DFT results

Calculations on Ta2S5 [Pmmn] with HSE06@PBE yield a calculated band gap of 1.69 eV.